crystal	symmetry	case	functional	remark	surface formation energy [J/m^2]
lanthanum oxytelluride	#139	(105) surface plane	r²SCAN+rVV10	-	0.93
CuTcO4	#227	(111) surface plane	r²SCAN+U+rVV10	-	0.28
B5CN4	Pmma	(010) surface	r²SCAN	-	2.80
dicesium oxalate	#55	(211) surface plane	r²SCAN	-	0.23
Ba4Ag3Si20	#223	(111) surface plane	r²SCAN	-	0.81
Mn13Ge2I24	#2	(-111) surface plane	r²SCAN+U+rVV10	-	0.20
VNiB	Cmcm	(010) surface, no spin	r²SCAN	-	3.08
Bi3SbS6	#11	(10-2) surface plane	r²SCAN+rVV10	-	0.30
Ti5Ru8Sn3	Pm-3m	(100) surface	r²SCAN+rVV10	may be polar	2.92
CuHgBeAlTe4	I-4	(100) surface	r²SCAN+rVV10	-	0.55
Al5Ge	#65	(010) surface plane	r²SCAN	-	0.79
Dy10TiSi9O34	#8	(111) surface plane	r²SCAN	-	1.17
Nb4N5	#87	(100) surface plane	GGA-PBEsol	-	1.85
Ni2RhGe3	Cmmm	(111) surface, no spin	r²SCAN	-	1.40
Rh4Pd2Pt	#160	(0001) surface plane	r²SCAN	-	1.45
Cd15Zn16AlPTe31	#8	(11-1) surface plane	r²SCAN	-	0.28
Zr2B3H	#166	(0001) surface plane	r²SCAN	-	1.01
perovskite YGaO3	-	(112) surface plane	r²SCAN	-	1.44
lead aluminate	#40	(010) surface plane	r²SCAN	-	1.15
θ-CuAl2	I4/mcm	(321) surface	GGA-PBEsol	-	1.36
zinc-blende manganese mononitride	#216	(331) surface plane	r²SCAN	-	1.34
Ti3Sn	#225	(100) surface plane	r²SCAN	-	1.64
W3TeS5	#157	(2-1-15) surface plane	r²SCAN	may be polar	1.07
YRhGeO5	Pbam	(121) surface	r²SCAN	-	1.58
BaCaScGaSnO3	P4/nmm	(102) surface	r²SCAN	perhaps lowered by a distortion	0.72
Ag2GaBO4	#82	(110) surface plane	r²SCAN	-	0.96
scandium digermanide	#63	(111) surface plane	LDA	-	1.25
marcasite lithium superoxide	-	(101) surface plane	r²SCAN	-	0.26
Zr3Ni	#121	(110) surface plane	r²SCAN	-	1.59
AgAl2	Fm-3m	(211) surface	r²SCAN	-	1.14
Ba2PbCeO6	P21/c	(001) surface	r²SCAN	-	0.91
Cd2Al2C	#166	(01-15) surface plane	r²SCAN	-	0.76